First-principles data

crystal; system; functional; remark; μ_Au (Hirshfeld) [μB]; total spin moment M_tot [μB]
one Au atom on suspended single-layer 1T-HfSe2 with a closest-spaced pair of V_Se, one per face; at the transition state for crossing the sheet; r²SCAN+rVV10; the spin state depends on the k-mesh; 0.01; 1
Au single atom on pristine 1T-phase SnS2 monolayer, free-standing; at the transition state for crossing the sheet; r²SCAN+rVV10; the spin state depends on the k-mesh; 0.03; 1
Au adatom on a free-standing 1T-ZrS2 monolayer containing a single top-layer S vacancy; as adsorbed, bottom-side approach; r²SCAN+rVV10; the spin state depends on the k-mesh; 0.00; 1